DFT results

At the SevenNet-l3i5 (machine-learned potential) level, Ga3InP2Sb2 [Pm] (uniaxially strained by -4.5% along [100]) shows an average volume per atom of 25.9 Å3/atom.
According to r²SCAN, Zn2Pt2Ba [I4/mmm] (at a pressure of 3 GPa) has an a-axis length of 4.307 Å, a lattice constant c of 10.92 Å, a calculated density of 10.79 g/cm^3 and an average nearest-neighbor distance of 2.714 Å.
At the r²SCAN level, ZrScN [P-6m2] ((11-20) in-plane biaxial strain of +0.75%) shows an average volume per atom of 16.1 Å3/atom.
At the r²SCAN level, Ga3InPSb3 [R3m] shows a heat of formation of -0.23 eV per atom.